DFT results

According to r2SCAN+rVV10 with HSE06 band edges, Y3GaO6(110) [Cmc21] on top of Bi2O2Te(112) [I4/mmm] has a valence band offset ΔE_v (positive if lower in the substrate) of -2.58 eV.
At the r2SCAN+rVV10 level, GdVO4(110) [I41/amd]/BaSe(100) [Fm-3m] shows an ideal work of separation (W_sep) of 0.63 J/m2, a shortest interfacial contact distance of 2.50 Å and a potential step due to the interface dipole of 1.08 eV.
According to r2SCAN+rVV10, BaSe(100) [Fm-3m]/GdTaO4(001) [P2/c] has an ideal work of separation (W_sep) of 0.60 J/m2, a shortest interfacial contact distance of 2.68 Å and a potential step due to the interface dipole of -0.84 eV.
At the r2SCAN+rVV10 level, InTe(111) [Fm-3m]/PdTe2(0001) [P-3m1] shows an ideal work of separation (W_sep) of 0.76 J/m2, a shortest interfacial contact distance of 2.87 Å and a work function of the film minus that of the substrate of -0.70 eV.
At the r2SCAN+rVV10 with HSE06 band edges level, Li3N(11-20) [P6/mmm] on top of Ba3Nb2O8(01-12) [R-3m] shows a valence band offset ΔE_v (positive if lower in the substrate) of 3.46 eV and a conduction band offset ΔE_c (positive if lower in the substrate) of -0.73 eV.
At the r2SCAN+rVV10 level, Ta2C(01-11) [P-3m1]/KBiS2(10-14) [R-3m] (remark: this method failed a lab check: work of separation) shows an ideal work of separation (W_sep) of 2.07 J/m2.
At the r2SCAN+rVV10 with HSE06 band edges level, AlSb(110) [F-43m] on top of GaSb(110) [F-43m] shows a valence band offset ΔE_v (positive if lower in the substrate) of -0.49 eV and a conduction band offset ΔE_c (positive if lower in the substrate) of 0.45 eV. Measurements on the interface of GaSb with AlSb find a valence band offset of 0.4 eV (GaSb's edge is the higher, 300 K) and a conduction band offset of 0.49 eV (AlSb's edge is the higher).
At the r2SCAN+rVV10 level, Zr3GeO8(001) [I-42m]/MoO2(001) [P42/mnm] (remark: this method missed its lab check) shows a film's out-of-plane static permittivity of 15.7.